| Compound | Space group | Case | Theory | Remark | Result |
|---|---|---|---|---|---|
| an isolated pair of neutral He and Tc atoms | - | lowest electronic state found, spin-unrestricted | scalar-relativistic r²SCAN | - | net number of unpaired electrons at 0.3 Å 3; net number of unpaired electrons at 0.35 Å 3; net number of unpaired electrons at 0.4 Å 3; net number of unpaired electrons at 0.45 Å 3; net number of unpaired electrons at 0.5 Å 3; net number of unpaired electrons at 0.6 Å 3 |
| Si(001)-2×1 surface with a single subsurface C atom beneath the reactive site, otherwise clean | - | reaction H* + H* → H2(g) (recombinative desorption) at the two atoms of one dimer (Si-H and Si-H), 2.36 nm² slab cell | RPBE//r²SCAN+rVV10 | not checked against measurements | reaction energy ΔEr to the isolated products 1.86 eV; E_rxn, adsorbed final state, no desorption 1.89 eV; energy of desorption of the gaseous product -0.03 eV |
| Ge | Fd-3m | in uniaxial strain normal to (111), lateral lattice held | r²SCAN | - | volumetric strain at a tensile strain of 1.2% 1.2 %; volumetric strain at a tensile strain of 3% 3.0 %; volumetric strain at a tensile strain of 6% 6.0 %; volumetric strain at a tensile strain of 9% 9.0 %; volumetric strain at a tensile strain of 12% 12.0 %; volumetric strain at a tensile strain of 15% 15.0 % |
| anation of aqueous [TiCl(H2O)5]²⁺ by Cl⁻ yielding [TiCl2(H2O)4]⁺ + H2O | - | - | LC-ωPBE-D3(BJ)/SMD//B3LYP-D4 with no outer waters | the same calculation in ωB97M-V/SMD missed its lab check; the method's mean absolute error on like measurements is 8.8 log units | log10 of the association constant at 25 °C 7.5 |